Ta5Mo2 (001) in #12 (film thickness 7.2 Å) was studied in HSE06 hybrid DFT, where its density of states within about 0.2 eV of the Fermi level equals 0.791 states/eV per atom.
Within r2SCAN meta-GGA, SrScAs (100) in #129 (film thickness 14.9 Å) is found to have a density of states within about 0.2 eV of the Fermi level of 0.757 states/eV per atom.